Simulation summary

rev-vdW-DF2//r2SCAN+rVV10 run on TiN(100) (clean surface), tricarbonyl(trimethylenemethane)ruthenium adsorbed on a full inhibitor layer of 1-octanethiol (bound by OctSH → C8H17S* + ½ H2; 5.6 per nm²), less one molecule per cell,, 1.78 nm² cell (remark: not checked against measurements; its electronic state is in doubt; the reference layer relaxed to a lower form) finished: energy of molecular adsorption, with negative values meaning bound = -0.39 eV